r²SCAN+rVV10 gives a shorted capacitor of wurtzite Al0.67Sc0.33N (0001) between Ti-ended TiN(111) electrodes (8 cation planes thick, ordered alloy with zigzag chains of the rarer cation, rock-salt TiN strained to fit the film, abrupt single-domain model, with Pt in place of the metal of the electrode's first plane at its top interface, polarized away from the top interface, at the interface that the polarization points away from) (remark: not checked against measurements; the electrode is strained by up to 5.6%; an electrode reconstructed) a surface density of contacts between the film's Al and the electrode's Pt of 10.9 per nm², a minimum distance between Al in the film and Pt in the electrode of 2.80 Å and an average Al–Pt contact length (Al in the film, Pt in the electrode) of 2.90 Å.